Simulation summary

Calculations on K2Hg2SO3Cl4 (P21/m) with r²SCAN yield a conduction-band effective mass of 1.10 m_e. With r²SCAN, we obtain for La2FeRhSi2 (P-4m2) a crystal density of 6.48 g/cm3. Calculations on Gd2Mg3Ni2 (Cmmm) with r²SCAN yield a Fermi-level DOS projected onto Gd 5d orbitals (per eV per Gd atom) of 0.82, a Fermi-level DOS projected onto Gd 4f orbitals (per eV per Gd atom) of 0.032 and a Fermi-level DOS projected onto Ni 3d orbitals (per eV per Ni atom) of 0.41. Calculations on BiVO5P (P-1) with r2SCAN+U yield an elastic shear modulus of 41.6 GPa, an elastic modulus of 106 GPa, a Poisson's ratio ν of 0.28, a crystal density of 5.98 g/cm3, a bulk modulus B of 76.9 GPa and a universal anisotropy index A^U of 1.8. Calculations on TbIrSi3 (I4mm) with r²SCAN yield a CIELAB lightness L* of 78, a CIE 1976 a* coordinate of 2, a CIE b* of 0.00 and a metric chroma C*ab of 2. Calculations on CaHoCuS3 (Cmcm) with r²SCAN yield a me* along a of 0.38 m_e, an effective electron mass in the c direction of 1.1 m_e and an electron effective mass along the b axis of 1.3 m_e. With r2SCAN+U+rVV10, we obtain for cesium nickel bromide (CsNiBr3) (P63/mmc) a magnitude of e²qQ/h at the Ni site of 0.999 MHz, a frequency of the uppermost Ni NQR line of 0.499 MHz, an EFG tensor eigenvalue Vzz for Br of -18.0 ×10²¹ V/m², a Br quadrupolar asymmetry parameter ηQ of 0.51, a magnitude of e²qQ/h at the Br site of 134 MHz and a frequency of the uppermost Br NQR line of 70.1 MHz. With r²SCAN, we obtain for InZn2Y2 (Cmmm) a per-atom electron population of the occupied Y(4d) states of 2.4, an Y 4d-band center vs. EF (occupied states) of -1.80 eV, a per-atom electron population of the occupied Zn(3d) states of 9.9, a Zn 3d-band center vs. EF (occupied states) of -7.35 eV, a per-atom electron population of the occupied In(5s) states of 1.2 and an In 5s-band center vs. EF (occupied states) of -5.69 eV.